Calculated properties

According to r²SCAN, triclinic Gd2BiAuO6 (gadolinium bismuth gold oxide) (space group P-1) has a Bader volume averaged over Gd sites of 14.5 Å³, a Bader volume averaged over Bi sites of 17.5 Å³, a Bader volume averaged over Au sites of 18.1 Å³ and a Bader volume averaged over O sites of 13.3 Å³.